With PBEsol, we obtain for ordered Rb0.5Li0.5HCl2 (space group I222) an E_f of -1.28 eV/atom. With r2SCAN+D3(BJ), we obtain for Hf2 S6 Zr1 (space group P-31m) an E_f of -1.89 eV/atom. Calculations on HfTa3Mn2Au18 (space group I4mm) with r²SCAN yield an E_f of 0.04 eV/atom. With MACE-MPA-0 (machine-learned potential), we obtain for Hf4SbAs2P (space group P-6m2) an E_f of -0.91 eV/atom.